Calculated properties

* reaction Ti(N(CH3)2)3(Cp)* → Ti(cyclo[CCHCHCHCH])(N(CH3)2)3* + H* on Si-terminated C54-TiSi2(111): harmonic transition-state theory on r²SCAN+rVV10//rev-vdW-DF2 (remark: the same calculation in rev-vdW-DF2 missed its lab check on barriers; the surface itself rearranges; no saddle, as the path falls straight to the products) log10(kf/s⁻¹) at 200 °C 1.2, log10(kf/s⁻¹) at 300 °C 3.1, log10(kf/s⁻¹) at 400 °C 4.4, log10 of the backward rate constant in site⁻¹ s⁻¹ at 300 °C and unit coverages 3.1, log10 of the reaction probability per incident gas molecule at 300 °C -6.2
* gaseous IF4, name: iodine tetrafluoride: binary-encounter-Bethe (BEB) theory on Hartree-Fock orbitals with an ωB97M-V threshold (remark: not checked against measurements) total EI cross section (100 eV) 7.13 Å², total EI cross section (200 eV) 6.58 Å², total EI cross section (500 eV) 4.36 Å², total EI cross section (1000 eV) 2.78 Å²
* H_i point defect near the interface of a-HfO2 on a-Al2O3, 2.3 Å from interface 2 in a-HfO2, bonded to 1 O for q = +1 and to 2 Hf for q = -1: TASK (remark: one site in one model; the H stays a proton, with its electrons on the stack's own atoms; its depth differs with its charge; the same calculation in HSE06 missed its lab check) U_eff (q = 0) -2.79 eV
* trigonal Ta2N (P-3m1), N lattice sites left vacant at random, 3.0 defects per 100 lattice sites, i.e. 9% of the N sublattice: LDA on PBEsol geometries density of states at the Fermi level 0.45 states/(eV atom)
* rupture of the Si–O bond of Si(NHSiH3)(OSiH3)(OH)-OSiH3 (a model cluster for silicon oxynitride) by a water molecule with the aid of H3PO4 in aqueous solution, 3 added explicit waters, c(etchant) = 1 mol/L, along the associative path: ωB97M-V/C-PCM//B3LYP-D4 (remark: this method missed its lab check) relative Gibbs energy of intermediate 3 (adduct, 25 °C, separated reactants = 0) 90.2 kJ/mol, ΔG(isolated reactants → Si–O cleavage TS4) at 25 °C 86.8 kJ/mol, relative free energy of the product complex (PC) at 25 °C, with the sum of the isolated reactants set to zero 45.7 kJ/mol
* free-standing (110) slab of polar orthorhombic (Pca21) HfO2 with 8 cation layers, polar along c, each face carrying 1 × 2 F in place of 1 O per 36 Å²: LDA on r²SCAN+rVV10 geometries (remark: not checked against measurements) surface formation energy (mean of both faces, relative to the crystal and free HF and H2O at 0 K) 0.5 J/m^2, E_rel w.r.t. bulk monoclinic P21/c, HF(g) and H2O(g) at 0 K 192.3 meV per cation, polymorph energy of the bulk from which the slab was cut, measured from the monoclinic (P21/c) bulk 48.6 meV per cation, E(products) − E(reactants) per O replaced by 2 F when the clean slab reacts with HF and liberates H2O -3.116 eV, absolute value of the vacuum-level discontinuity across the film 0.01 eV
* an O vacancy near the interface of amorphous Al2O3 on amorphous InGa3Zn2O8, 1.2 Å into the amorphous Al2O3 from interface 1, at a site bonded to 2 Al + 1 Ga: TASK (remark: one site in one model; one charge is only metastable; a nearby site is lower; a lower state of another sort isn't counted; includes a wider rearrangement of the stack; not converged with the cell's size; a lower structure may be missing; the same calculation in HSE06 missed its lab check) +2/+1 trap level above the valence band edge of amorphous InGa3Zn2O8 2.73 eV
* T-phase (P42/nmc) Hf0.5Zr0.5O2 (110) film with 6 layers of metal ions and vacuum on both sides, hkl for a 3.6 × 3.6 × 5.2 Å cell, Hf/Zr planes alternating, 1 × (O → 2 Cl) per face per 26 Å²: r²SCAN+rVV10 (remark: not checked against measurements; the film left that phase as it relaxed, and what it became depends on the search) bulk-referenced out-of-plane strain between cation planes 1 and 2 (labeled from the surface, two-face average) -7.4 %, bulk-referenced out-of-plane strain between cation planes 2 and 3 (labeled from the surface, two-face average) 7.2 %, bulk-referenced out-of-plane strain between cation planes 3 and 4 (labeled from the surface, two-face average) -7.0 %
* gas-phase dissociative ionization e⁻ + SiMe(NC4H8) → SiMe + NC4H8⁺ (rearranged) + 2 e⁻, ligand: pyrrolidino: ωB97M-V//ωB97X-D3(BJ) (remark: not checked against measurements) 0 K thermochemical limit for the reaction 9.22 eV
* tetragonal (P42/nmc) Hf0.25Zr0.75O2 with uncompensated vacancies on 4.69% of the O sites, stress-free, one quasi-random Zr24Hf8O61 cell: LDA (remark: the same calculation in r2SCAN+rVV10 missed its lab check) mean static relative permittivity at constant strain 44.9, smallest principal static relative permittivity, strain-clamped 20.6, ε2^S (static, ε1^S ≤ ε2^S ≤ ε3^S, principal values) 55.5, highest principal static relative permittivity at constant strain 58.7
* Sc-terminated ScSi(010) slab with one Mo atom substituted for Sc in its uppermost atomic plane, axes c < a < b: RPBE on rescaled rev-vdW-DF2 geometries (remark: the same calculation in rev-vdW-DF2 missed its lab check on pure metals) Mo_Sc defect formation energy with chemical potentials from solid Mo and solid Sc 1.68 eV
* the gas-phase dissociation SiCl3(OMe)⁻ → SiCl3⁻ + OCH3: ωB97M-V//ωB97X-D3(BJ) (remark: not checked against measurements) E_diss at 0 K 2.32 eV